Ru at the Σ5(001) twist GB in fcc Cu (substituted for Cu, areal solute concentration 1.56 atoms/nm²) was studied in DFT-PBEsol (remark: the functionals differ on the solute's moment), where its magnetic moment of the Ru impurity equals 0.00 μB.